Computed values

1. Cs<sub>4</sub>Cu<sub>2</sub>Ga<sub>2</sub>Li<sub>4</sub>S<sub>3</sub>Se<sub>5</sub> (#5): r²SCAN bulk modulus 27 GPa
2. AsCd<sub>11</sub>HLi<sub>18</sub>S<sub>39</sub>Sn<sub>9</sub> (#1): r²SCAN electronic permittivity by r2SCAN 4.63
3. Ca<sub>2</sub>O<sub>5</sub>Sc<sub>2</sub> (#63), H at an interstitial site: the study of a defect in HSE06 (with r²SCAN's lattice and size correction) defect's donor level by HSE06, below the conduction-band bottom 0.64 eV, defect's acceptor level by HSE06, above the valence-band top 4.28 eV, defect's deepest level by HSE06, from the nearer band edge 0.64 eV, formation energy of interstitial H⁺ at the valence-band top, from H2 gas, by HSE06 -2.36 eV
4. Ir<sub>2</sub>KO<sub>12</sub>Sr<sub>3</sub>Ta<sub>2</sub> (#201): r²SCAN bulk modulus 197 GPa
5. O<sub>7</sub>Pb<sub>4</sub> (#2): HSE magnetic moment 0.0 μB per atom
6. CdBeTe2 (Pmc21): r²SCAN+rVV10 shear modulus 23 GPa, Young's modulus 59 GPa
7. Al4SiC4 (Pnma): r²SCAN formation energy -0.2 eV per atom
8. Pt<sub>5</sub>SiTi(113) slab (#123): r²SCAN surface energy 1.9 J/m²
9. Al<sub>2</sub>Fe<sub>3</sub>MnVW(0001) slab (#160), no spin: r²SCAN surface energy 3.7 J/m²
10. Ga<sub>2</sub>Hf<sub>6</sub>Rh (#189): r²SCAN density 12.35 g/cm³, energy above competing phases 23 meV/atom, cohesive energy 5.98 eV/atom, states at Fermi level 0.97 per eV per atom
11. FeI<sub>12</sub>Tb<sub>7</sub> (#148): r²SCAN+rVV10 density 6.14 g/cm³, energy above competing phases -5 meV/atom
12. Mg2Cu3Si (P4132): r²SCAN density 5.29 g/cm³, energy above competing phases 12 meV/atom, cohesive energy 3.52 eV/atom, states at Fermi level 0.22 per eV per atom
13. Ni<sub>5</sub>O<sub>15</sub>Sb<sub>4</sub> (#4): HSE largest atomic moment 1.69 μB, magnetisation 0.00 T, lead of parallel spins over the best other order -14 meV per magnetic atom
14. Fe<sub>26</sub>Pt<sub>3</sub> (#166): r²SCAN magnetic moment 2.5 μB per atom
15. CHf<sub>7</sub>O<sub>16</sub> (#4): r²SCAN shear modulus 82 GPa, Young's modulus 203 GPa
16. ZrRuIr2 (P4/mmm): r²SCAN shear modulus 133 GPa, Young's modulus 344 GPa